Simulation summary

r2SCAN+rVV10 predicts that initially unpassivated gold (111) surface with fluorine adsorbed to an areal density of 27.5 atoms/nm² (0.87 nm² cell) (remark: a rebuilt layer, which a real surface needn't reach; from a provisional projection) has a ⟨ICOHP⟩ of F–Au bonds, added F bound to 2 Au of -2.04 eV and a mean ICOBI per F–Au bond, added F with 2 Au neighbours of 0.27.